Computed values

RaRuCl$_{6}$ (C2/c) by r²SCAN+rVV10 => conduction-band effective mass along the bc-plane normal 34 m₀, m$_{e}$* along b 39 m₀, conduction-band effective mass along c 46 m₀
PtSe$_{2}$O$_{5}$ (C2/c) by r²SCAN+rVV10 => m$_{e}$* along b 0.99 m₀, conduction-band effective mass along c 1.2 m₀, conduction-band effective mass along the bc-plane normal 17 m₀
tetragonal RbK2OBr (P4/mmm, no. 123) by r²SCAN+rVV10 => m$_{e}$* (∥ ab) 0.40 m₀, conduction-band effective mass along c 0.37 m₀
KInPuCl$_{5}$ (P-1) by r²SCAN+rVV10 => conduction-band effective mass along c 26 m₀
C$_{9}$H$_{14}$Br$_{2}$O$_{2}$ (P-1) by r²SCAN+rVV10 => m$_{n}$* at 17° to the bc-plane normal 7.1 m₀, electron effective mass at 17° from the normal to the ac plane 10 m₀, conduction-band effective mass at 17° from the c axis 31 m₀
W$_{2}$NCl$_{8}$ (P-1) by r²SCAN+U+rVV10 => conduction-band effective mass at 6° from the c axis 2.1 m₀, m$_{n}$* at 15° to the bc-plane normal 24 m₀
C$_{13}$H$_{9}$BrN$_{2}$ (P-1) by r²SCAN+rVV10 => electron effective mass perpendicular to the ac plane 0.42 m₀, electron mass 4° off the a-axis 2.2 m₀, m$_{e}$* at 5° from the ab-plane normal 7.8 m₀
Gd3RuO7 (Cmcm) by r2SCAN => conduction-band effective mass along c 2.9 m₀